Computed values

Calculations on monoclinic Bi₇Ni₃GaSiO₂₄ [P2/c] with r²SCAN+U yield a formation energy of -1.25 eV/atom. With r²SCAN+rVV10, we obtain for monoclinic copper indium selenide (CuInSe₂) [C2/c] a formation energy of -0.46 eV/atom. As measured, CuInSe2 (I-42d) has a formation enthalpy of -200 kJ/mol. With PBEsol, we obtain for LaDyO3 [Pnma] a formation energy of -3.53 eV/atom. With r2SCAN, we obtain for monoclinic Na₃SnGe₂P₃ [Cm] a formation energy of -0.34 eV/atom. Calculations on trigonal Sc₇B₂N₅H₂ [P3m1] with r2SCAN yield a formation energy of -1.62 eV/atom. Calculations on orthorhombic KBa₂CuB₁₂Se₂ [C222₁] with r2SCAN yield a formation energy of -0.55 eV/atom. With r²SCAN+rVV10, we obtain for monoclinic InOF [P2₁/c] a formation energy of -2.24 eV/atom. Calculations on tetragonal barium scandium germanide (BaScGe) [P4/nmm] with r2SCAN yield a formation energy of -0.71 eV/atom.